DFT results

compound & space group & system & method & cell volume per atom [A^3/atom] \\
\hline
Cr$_3$FeO$_6$ & R3 & ε$_{biax}$ = -1% in the (0001) plane & MACE-MPA-0 (machine-learned potential) & 10.2 \\